Calculated properties

formula; symmetry; case; method; remark; result
α-Al₂O₃; -; interstitial copper adjacent to carbon incorporated on the oxygen sublattice, lowest-energy configuration for each charge state; DFT (r2SCAN); not checked against measurements; "lowest principal value of the force dipole tensor at defect charge q = -1, Fermi level at the top of the valence band (positive when it dilates the crystal) 27.0 eV; intermediate principal component of the defect elastic dipole in charge state -1, Fermi energy at the valence-band maximum, positive for a defect that expands the host 28.8 eV; maximum eigenvalue of the elastic dipole tensor P_ij for q = -1 and E_F = E_VBM (positive = expansive) 32.5 eV"
sinoite (Si₂N₂O); -; interstitial helium, at the lowest point of the migration energy curve; DFT (r2SCAN); not checked against measurements; "lowest principal elastic dipole moment at charge 0 (positive sign: defect expands the lattice) 2.3 eV; P_2 (q = 0), elastic dipole tensor eigenvalue with P_1 ≤ P_2 ≤ P_3 (positive for expansion) 2.6 eV; elastic dipole tensor, max. principal value (q = 0, > 0 for expansion) 4.1 eV"
baddeleyite-type HfO₂; -; tantalum incorporated on the hafnium sublattice adjacent to sulfur incorporated on the oxygen sublattice, lowest-energy configuration for each charge state; DFT (r2SCAN); "the supercell may bias an open shell's anisotropy; not checked against measurements"; "lowest principal elastic dipole moment at charge 0 (positive sign: defect expands the lattice) -3.4 eV; P_2 (q = 0), elastic dipole tensor eigenvalue with P_1 ≤ P_2 ≤ P_3 (positive for expansion) 4.8 eV; elastic dipole tensor, max. principal value (q = 0, > 0 for expansion) 18.8 eV"
alpha-quartz SiO₂; P3₂21; magnesium incorporated on the silicon sublattice adjacent to fluorine incorporated on the oxygen sublattice, lowest-energy configuration for each charge state; DD-r2SCAN; "the supercell may bias an open shell's anisotropy; not checked against measurements"; "lowest principal elastic dipole moment at charge 0 (positive sign: defect expands the lattice) 0.1 eV; P_2 (q = 0), elastic dipole tensor eigenvalue with P_1 ≤ P_2 ≤ P_3 (positive for expansion) 1.7 eV; elastic dipole tensor, max. principal value (q = 0, > 0 for expansion) 8.8 eV"
beta-Ga₂O₃; C2/m; iron incorporated on the gallium sublattice adjacent to carbon incorporated on the oxygen sublattice, lowest-energy configuration for each charge state; hybrid DFT (HSE06); "the supercell may bias an open shell's anisotropy; not checked against measurements"; "lowest principal value of the force dipole tensor at defect charge q = -1, Fermi level at the top of the valence band (positive when it dilates the crystal) 4.1 eV; intermediate principal component of the defect elastic dipole in charge state -1, Fermi energy at the valence-band maximum, positive for a defect that expands the host 8.7 eV; maximum eigenvalue of the elastic dipole tensor P_ij for q = -1 and E_F = E_VBM (positive = expansive) 10.8 eV"
4H-SiC; -; vanadium incorporated on the silicon sublattice adjacent to a silicon antisite on the carbon site, lowest-energy configuration for each charge state; DD-r2SCAN; not checked against measurements; "lowest principal value of the force dipole tensor at defect charge q = -1, Fermi level at the top of the valence band (positive when it dilates the crystal) 20.8 eV; intermediate principal component of the defect elastic dipole in charge state -1, Fermi energy at the valence-band maximum, positive for a defect that expands the host 30.5 eV; maximum eigenvalue of the elastic dipole tensor P_ij for q = -1 and E_F = E_VBM (positive = expansive) 30.5 eV"
zinc-blende GaAs; F-43m; B on Ga's site next to Ga on As's site, in its lowest form at each charge; hybrid DFT (HSE06); the spin is unsure; "lowest principal elastic dipole moment at charge 0 (positive sign: defect expands the lattice) -10.5 eV; P_2 (q = 0), elastic dipole tensor eigenvalue with P_1 ≤ P_2 ≤ P_3 (positive for expansion) -4.6 eV; elastic dipole tensor, max. principal value (q = 0, > 0 for expansion) -2.4 eV"
ordered Hf₀.₅Zr₀.₅O₂; Pc; titanium incorporated on the hafnium sublattice adjacent to gallium incorporated on the hafnium sublattice, ordered alloy, ground-state structure in each charge state; DFT (r2SCAN); not checked against measurements; "lowest principal value of the force dipole tensor at defect charge q = -1, Fermi level at the top of the valence band (positive when it dilates the crystal) -7.8 eV; intermediate principal component of the defect elastic dipole in charge state -1, Fermi energy at the valence-band maximum, positive for a defect that expands the host -4.2 eV; maximum eigenvalue of the elastic dipole tensor P_ij for q = -1 and E_F = E_VBM (positive = expansive) 2.1 eV"
hexagonal GaN; -; sulfur incorporated on the nitrogen sublattice adjacent to magnesium incorporated on the gallium sublattice, lowest-energy configuration for each charge state; hybrid DFT (HSE06); not checked against measurements; "lowest principal elastic dipole moment at charge 0 (positive sign: defect expands the lattice) 15.0 eV; P_2 (q = 0), elastic dipole tensor eigenvalue with P_1 ≤ P_2 ≤ P_3 (positive for expansion) 19.1 eV; elastic dipole tensor, max. principal value (q = 0, > 0 for expansion) 19.1 eV"
hafnon (HfSiO₄); -; cobalt incorporated on the hafnium sublattice, lowest-energy configuration for each charge state; DFT (r2SCAN); "the supercell may bias an open shell's anisotropy; not checked against measurements"; "lowest principal value of the force dipole tensor at defect charge q = -1, Fermi level at the top of the valence band (positive when it dilates the crystal) -8.2 eV; intermediate principal component of the defect elastic dipole in charge state -1, Fermi energy at the valence-band maximum, positive for a defect that expands the host -4.1 eV; maximum eigenvalue of the elastic dipole tensor P_ij for q = -1 and E_F = E_VBM (positive = expansive) 2.3 eV"
C-type Sc₂O₃; -; oxygen vacancy adjacent to nitrogen incorporated on the oxygen sublattice, lowest-energy configuration for each charge state; DD-r2SCAN; not checked against measurements; "lowest principal value of the force dipole tensor at defect charge q = -1, Fermi level at the top of the valence band (positive when it dilates the crystal) 3.1 eV; intermediate principal component of the defect elastic dipole in charge state -1, Fermi energy at the valence-band maximum, positive for a defect that expands the host 3.5 eV; maximum eigenvalue of the elastic dipole tensor P_ij for q = -1 and E_F = E_VBM (positive = expansive) 5.2 eV"
diamond cubic Si; Fd-3m; Au on Si's site next to N on Si's site, in its lowest form at each charge; DD-r2SCAN; -; "lowest principal value of the force dipole tensor at defect charge q = +1, Fermi level at the top of the valence band (positive when it dilates the crystal) -21.7 eV; intermediate principal component of the defect elastic dipole in charge state +1, Fermi energy at the valence-band maximum, positive for a defect that expands the host -13.5 eV; maximum eigenvalue of the elastic dipole tensor P_ij for q = +1 and E_F = E_VBM (positive = expansive) 1.5 eV"
rhombohedral LaAlO₃; R3̄c; interstitial bromine, at the lowest point of the migration energy curve; hybrid DFT (HSE06); "rough, as the host's stress is far from linear; a rival form or path lies close; depends on the cell's size; not checked against measurements"; "lowest principal value of the force dipole tensor at defect charge q = +1, Fermi level at the top of the valence band (positive when it dilates the crystal) 32.1 eV; intermediate principal component of the defect elastic dipole in charge state +1, Fermi energy at the valence-band maximum, positive for a defect that expands the host 38.3 eV; maximum eigenvalue of the elastic dipole tensor P_ij for q = +1 and E_F = E_VBM (positive = expansive) 54.7 eV"
rutile SnO₂; -; tantalum incorporated on the tin sublattice adjacent to nitrogen incorporated on the oxygen sublattice, lowest-energy configuration for each charge state; DD-r2SCAN; "the pair may not be bound; the supercell may bias an open shell's anisotropy; not checked against measurements"; "lowest principal value of the force dipole tensor at defect charge q = +1, Fermi level at the top of the valence band (positive when it dilates the crystal) -0.4 eV; intermediate principal component of the defect elastic dipole in charge state +1, Fermi energy at the valence-band maximum, positive for a defect that expands the host 2.4 eV; maximum eigenvalue of the elastic dipole tensor P_ij for q = +1 and E_F = E_VBM (positive = expansive) 2.4 eV"
wurtzite AlN; P63mc; O on N's site next to Sc on Al's site, in its lowest form at each charge; DD-r2SCAN; not checked against measurements; "lowest principal value of the force dipole tensor at defect charge q = -1, Fermi level at the top of the valence band (positive when it dilates the crystal) 9.9 eV; intermediate principal component of the defect elastic dipole in charge state -1, Fermi energy at the valence-band maximum, positive for a defect that expands the host 19.8 eV; maximum eigenvalue of the elastic dipole tensor P_ij for q = -1 and E_F = E_VBM (positive = expansive) 22.1 eV"
monoclinic ZrO₂; -; lanthanum incorporated on the zirconium sublattice adjacent to gallium incorporated on the zirconium sublattice, lowest-energy configuration for each charge state; DFT (r2SCAN); not checked against measurements; "lowest principal value of the force dipole tensor at defect charge q = -2, Fermi level at the top of the valence band (positive when it dilates the crystal) 4.1 eV; intermediate principal component of the defect elastic dipole in charge state -2, Fermi energy at the valence-band maximum, positive for a defect that expands the host 11.0 eV; maximum eigenvalue of the elastic dipole tensor P_ij for q = -2 and E_F = E_VBM (positive = expansive) 26.3 eV"
Cu₂O; Pn3̄m; interstitial sulfur, at the lowest point of the migration energy curve; DFT-PBEsol; "a rival form or path lies close; the supercell may bias an open shell's anisotropy; depends on the cell's size; not checked against measurements"; "lowest principal elastic dipole moment at charge 0 (positive sign: defect expands the lattice) 12.9 eV; P_2 (q = 0), elastic dipole tensor eigenvalue with P_1 ≤ P_2 ≤ P_3 (positive for expansion) 14.2 eV; elastic dipole tensor, max. principal value (q = 0, > 0 for expansion) 15.6 eV"
wurtzite ZnO; P63mc; F on O's site next to Sn on Zn's site, in its lowest form at each charge; DFT (r2SCAN); not checked against measurements; "lowest principal value of the force dipole tensor at defect charge q = +1, Fermi level at the top of the valence band (positive when it dilates the crystal) 9.6 eV; intermediate principal component of the defect elastic dipole in charge state +1, Fermi energy at the valence-band maximum, positive for a defect that expands the host 11.2 eV; maximum eigenvalue of the elastic dipole tensor P_ij for q = +1 and E_F = E_VBM (positive = expansive) 14.5 eV"
diamond (C); -; interstitial vanadium, at the lowest point of the migration energy curve; DFT (r2SCAN); this method missed its lab check; "lowest principal value of the force dipole tensor at defect charge q = +1, Fermi level at the top of the valence band (positive when it dilates the crystal) 20.3 eV; intermediate principal component of the defect elastic dipole in charge state +1, Fermi energy at the valence-band maximum, positive for a defect that expands the host 20.3 eV; maximum eigenvalue of the elastic dipole tensor P_ij for q = +1 and E_F = E_VBM (positive = expansive) 116.3 eV"
bixbyite In2O3; Ia-3; C on O's site next to Ge on In's site, in its lowest form at each charge; hybrid DFT (HSE06); not checked against measurements; "lowest principal value of the force dipole tensor at defect charge q = +3, Fermi level at the top of the valence band (positive when it dilates the crystal) 0.7 eV; intermediate principal component of the defect elastic dipole in charge state +3, Fermi energy at the valence-band maximum, positive for a defect that expands the host 13.5 eV; maximum eigenvalue of the elastic dipole tensor P_ij for q = +3 and E_F = E_VBM (positive = expansive) 19.2 eV"
hexagonal La₂O₃; P3̄m1; interstitial boron, at the lowest point of the migration energy curve; hybrid DFT (HSE06); "a rival form or path lies close; the supercell may bias an open shell's anisotropy; not checked against measurements"; "lowest principal value of the force dipole tensor at defect charge q = -1, Fermi level at the top of the valence band (positive when it dilates the crystal) 15.6 eV; intermediate principal component of the defect elastic dipole in charge state -1, Fermi energy at the valence-band maximum, positive for a defect that expands the host 18.4 eV; maximum eigenvalue of the elastic dipole tensor P_ij for q = -1 and E_F = E_VBM (positive = expansive) 20.2 eV"
cubic GaP; -; gallium vacancy adjacent to nitrogen incorporated on the phosphorus sublattice, lowest-energy configuration for each charge state; hybrid DFT (HSE06); not checked against measurements; "lowest principal value of the force dipole tensor at defect charge q = -1, Fermi level at the top of the valence band (positive when it dilates the crystal) -17.0 eV; intermediate principal component of the defect elastic dipole in charge state -1, Fermi energy at the valence-band maximum, positive for a defect that expands the host -17.0 eV; maximum eigenvalue of the elastic dipole tensor P_ij for q = -1 and E_F = E_VBM (positive = expansive) -2.6 eV"